{"compound": "Ba2AgO2F", "space_group": "R-3m, no. 166", "method": "r2SCAN", "remark": "doubtful", "harmonic mean of the directional hole effective masses [mₑ]": 3.055}
{"compound": "AlGa5N6", "space_group": "R3, no. 146", "method": "PBEsol", "harmonic mean of the directional hole effective masses [mₑ]": 0.470, "G_VRH [GPa]": 109.7, "E_VRH [GPa]": 276.3, "second-order elastic constant C11 [GPa]": 350.8, "second-order elastic constant C12 [GPa]": 129.1}
{"compound": "MgNa2SiSe4", "space_group": "I-42m", "method": "PBEsol", "harmonic mean of the directional hole effective masses [mₑ]": 1.057, "G_VRH [GPa]": 4.63, "E_VRH [GPa]": 13.28, "second-order elastic constant C11 [GPa]": 39.39, "second-order elastic constant C12 [GPa]": 33.62}
{"compound": "CsLiSnBr5Cl", "space_group": "P1", "method": "PBEsol", "remark": "doubtful", "harmonic mean of the directional hole effective masses [mₑ]": 1.942}